DFT results

| compound | symmetry | system | theory | remark | calculated smallest direct gap [eV] | experiment |
|---|---|---|---|---|---|---|
| Li12Ga4SO11 | Amm2, no. 38 | - | B3LYP | - | 3.548 | - |
| cubic potassium aluminate | - | - | GW (G0W0 from PBE) | - | 5.277 | - |
| PbBi2Te4 | - | 2D form | HSEsol | - | 1.568 | - |
| Pb2ZrTiO6 | P4/mmm | - | r2SCAN | - | 2.002 | - |
| LaBiIn2O6 | P-3m1 | - | PBE0@PBE | - | 4.451 | - |
| LuTeF | R-3m | - | HSE06@PBE | - | 1.579 | - |
| Y3In4AlN8 | C222 | +3% uniaxial strain along [100] | HSE06@PBE | - | 1.857 | - |
| ordered Ge0.5Si0.5O2 | I-4, no. 82 | - | PBE0 | - | 7.530 | - |
| WMo3Se2Te6 | P-6m2 | +2.25% shear strain between [11-20] and [1-100] | PBE0@PBE | - | 1.767 | - |
| ordered SnZr0.5Ti0.5O3 | Pmm2, no. 25 | - | HSE03 | - | 2.637 | - |
| orthorhombic silicon disulfide | - | +1.6% equibiaxial strain in (001) | PBE+D3(BJ) | - | 3.022 | - |
| CuAu-ordered Al0.5In0.5As | P-4m2, no. 115 | +2.4% equibiaxial strain in (001) | PBE | - | 0.650 | - |
| ordered AlP0.5As0.5 | R3m, no. 160 | +2.4% equibiaxial strain in (0001) | PBE0 | - | 3.205 | - |
| MoSSe | P-3m1 | +1.5% uniaxial strain along [0001] | GW (G0W0 from LDA) | doubtful | 2.022 | - |
| ordered W0.25Mo0.75SSe | Pm, no. 6 | - | PBE+D3(BJ) | - | 1.161 | - |
| BaMg2Bi2 | P-3m1, no. 164 | +3% equibiaxial strain in (0001) | PBE0 | - | 1.376 | - |
| ZrSnS4 | P3m1 | - | PBE0@PBE | - | 3.145 | - |
| Sc2AlBiO6 | R3, no. 146 | +1% equibiaxial strain in (0001) | PBE | - | 2.660 | - |
| Zn2TeS | P-4m2 | - | HSE06 | - | 1.958 | - |
| GaAl2P2Sb | P3m1, no. 156 | with the lattice vectors of GaAl2P2As | HSE06 | - | 0.911 | - |
| ordered Al0.5In0.5GaZnO4 | Pm, no. 6 | - | HSE06@PBE | - | 3.390 | - |
| Al3P2As | P3m1, no. 156 | - | HSE06@PBE | - | 3.258 | - |
| gallium oxide (Ga2O3) | P-3m1, no. 164 | - | PBEsol | - | 2.221 | Ga2O3 (β, C2/m): smallest direct gap 4.9 eV (ARPES) |
| GeSi2O6 | C222, no. 21 | at 12 GPa | HSE06 | - | 6.732 | - |